HSE06 ΔSCF on r2SCAN+rVV10 geometries run on hydroxylated monoclinic HfO2(-111), with 2.3 terminal OH and 2.3 bridging OH per nm², surface Hf atom (bonded to 6 O, and to N of the adsorbate; 1.6 Å below the adsorbate-free surface's top heavy atom) beside intact adsorbed (3-aminopropyl)triethoxysilane, coverage 0.76 per nm² (remark: its lab check passed, but had no case like this; partly dissociated, with a bond stretched by over 18%; a bond of the surface opens; less sure for a transition metal in a compound) finished: Hf 4f7/2 core-level shift with respect to the substrate line = 0.10 eV
rev-vdW-DF2 run on the reaction CH3C(C)CHC(CH2)CH2* → CH3C(C)CC(CH2)CH2* + H* on Ru(10-15) (remark: not checked against measurements) finished: reaction energy E_rxn, non-interacting separate adsorbates = 0.06 eV
HSE06 ΔSCF on r2SCAN+rVV10 geometries run on clean amorphous InGaZnO4 surface, surface Zn atom (bonded to 3 O, and to Cl of the adsorbate; 1.7 Å below the adsorbate-free surface's top heavy atom) beside reacted SiCl4 (split into Cl3Si (on O and Zn) and Cl (on Ga)), coverage 0.86 per nm² (remark: its lab check passed, but had no case like this; one small patch, and a learned potential made the glass; other products may be lower) finished: Zn 2p3/2 core-level shift with respect to the substrate line = 0.49 eV
r2SCAN+rVV10//rev-vdW-DF2 run on step in which adsorbed CH2CCH2 and adsorbed O react to give adsorbed CH2CCH and adsorbed OH on Ir(111) (remark: not checked against measurements) finished: reaction energy E_rxn, non-interacting separate adsorbates = 0.09 eV
rev-vdW-DF2//r2SCAN+rVV10 run on amorphous SiO2 surface with a coverage of 4.1 OH/nm², etch step (*O)2Si(OH)2 + H2O(g) + H2O(g) → (*O)Si(OH)3 + *OH + H2O(g) (H2O breaking the Si-O back bond, with a second H2O as the proton's relay; once the site has reacted with 1 H2O), at the Si that starts bonded to O at 1.62, O at 1.63, O at 1.63 and O at 1.64 Å, whose 1.63 Å bond breaks, 1.45 nm² cell (remark: r2SCAN+rVV10 missed its lab check on barriers; a higher saddle may lie on the way; one patch of a glass that a learned potential made; one site of one small amorphous model; the surface is metastable, as it has a lower form) finished: ΔE‡ relative to the adsorbed reactants = 1.15 eV, energy of the transition state with respect to the infinitely separated reactants = -0.20 eV, E_a,rev (from adsorbed products) = 0.73 eV
HISS run on an O vacancy near the interface of amorphous ZrO2 on amorphous SiO2, 0.3 Å into the amorphous ZrO2 from interface 1, at a site bonded to 1 Si + 1 Zr (remark: one site in one model; a metastable level in HSE06; the same calculation in HSE06 missed its lab check) finished: Fermi level above the amorphous ZrO2 VBM at which charge states +1 and 0 have equal formation energy = 3.05 eV
HSE06 (relaxed in HSE06) run on Cl_O in amorphous In-Ga-Zn-O (In:Ga:Zn = 2:3:1), mean over sites (remark: a learned potential made the glass; not checked against measurements; the sites that gave a value needn't be typical) finished: reaction energy for filling the oxygen vacancy with ½Cl2 (charge state 0 → +1, Fermi level at the CBM, negative if favorable) = -1.23 eV, reaction energy for filling the oxygen vacancy with ½Cl2 (charge state +2 → +1, Fermi level at the CBM, negative if favorable) = -1.83 eV
optB88-vdW//rev-vdW-DF2 run on MoO(H2O)(NH2)* dissociation to MoO(NH2)* + H2O* on β-Mo2N(001) (Mo/N termination) (remark: this method puts whole depositions too far uphill) finished: reaction energy E_rxn, non-interacting separate adsorbates = -0.09 eV
PBE0-D3(BJ) on r2SCAN+rVV10 geometries run on amorphous Si46N32C26H28 (SiCN:H, [H] = 21 at.%), reaction Si-H + HF → Si-F + H2 of one molecule with one Si-H bond, mean over 3 typical bonds (remark: barely checked against measurements; the glass is a bond-switching model; this glass's gap and easiest reactions may be those of defects; probably about 0.2 eV too low, to judge by coupled cluster on molecules) finished: TS energy (relative to the isolated molecule and bare glass) = 1.23 eV, energy barrier relative to the most stable pre-reaction complex at the bond = 1.86 eV
r2SCAN+rVV10 run on WF6 on GaN(0001) terminated by a 3:1 mix of OH and H2O on the top Ga atoms, coverage 0.95 per nm², intact (remark: the slab has an unscreened polarization field; the surface is metastable, as it has a lower form; a bond of the surface opens) finished: shortest W_ads–O_surf bond distance = 1.81 Å, d_min(H···F) for O-H···F hydrogen bonds donated by the surface = 1.51 Å, largest change in W-F bond length on adsorption = 0.126 Å
a mean-field microkinetic model on r2SCAN+rVV10//rev-vdW-DF2 (worse than guessing on published processes) run on thermal ALD of Rh on Rh(111) from Rh(MeCp)(chd), then N2H4, doses: 10 Pa for 2 s then 100 Pa for 10 s, with 5 s purges, chd: 1,3-cyclohexadiene (remark: this model missed its lab check; the model has no sink for the precursor's carbon, so any that stays limits growth; the slab's lower magnetic state isn't used; self-limited growth) finished: net per-cycle Rh growth at 400 °C = 2.0 atoms/nm²
HISS run on diamond cubic Si (space group Fd-3m), Ge on Si's site next to a vacancy of Si, net spin 0 μB at charge 0 and 1 μB at charge -1, in a metastable form at charge -1 (remark: the spin is unsure; a lower electronic state was found; such barriers missed their lab check, and real ones can be far lower) finished: Marcus barrier height for electron trapping at the defect with charge 0 = 0.07 eV
LAK on r2SCAN geometries run on amorphous indium gallium oxide with an atomic In:Ga ratio of 1:5, O atom (neighbours Ga at 1.85 Å (which has 3 O), Ga at 1.93 Å (5 O), Ga at 2.04 Å (6 O); 3.45 Å from the defect) at interstitial H (charge 0; as a hydroxyl; nearest metals Ga at 2.1 Å, Ga at 2.4 Å, In at 2.7 Å, Ga at 2.7 Å and Ga at 3.3 Å) (remark: a learned potential made the glass; this form is never the stable one in HSE06) finished: s contribution to the local spin moment in the PAW sphere = 0.006 electrons, on-site p spin magnetisation within the PAW radius = 0.060 electrons
RPBE on r2SCAN+rVV10 geometries run on one V atom on defect-free freestanding single-layer 1T-HfS2 (remark: the same calculation in r2SCAN+rVV10 missed its lab check; may not be converged) finished: binding energy at the most stable site, relative to the free atom (positive = bound) = 3.23 eV
ωB97M-V/SMD//B3LYP-D4 run on aqueous cleavage of the Si-C bond of Si(OH)3-CH2SiH3 (a cluster model of SiC or SiCO) by OH⁻ with N(CH3)4⁺, 3 further explicit waters, etchant at 1 mol/L, its parts already together, associative path (remark: this method missed its lab check) finished: maximum Gibbs energy rise from the reactants or any minimum to a later transition state at 25 °C = 104.4 kJ mol⁻¹, log10 k (Eyring, per bond, k in s⁻¹, 25 °C, 1 M preassociated etchant) = -5.5
ωB97M-V//ωB97X-D3(BJ) run on dissociative electron attachment to gas-phase Ir(OAc) giving Ir⁻ + OAc (remark: not checked against measurements; a ground state's spin is unsure) finished: thermochemical reaction threshold ΔE(0 K) = 1.88 eV